1. an O vacancy with added S near the interface of amorphous Al2O3 on amorphous InGaZnO4, 5.1 Å into the amorphous Al2O3 from interface 1: TASK (remark: one site in one model; the same calculation in HSE06 missed its lab check) transition level above valence band of amorphous InGaZnO4 (+2/0) 0.76 eV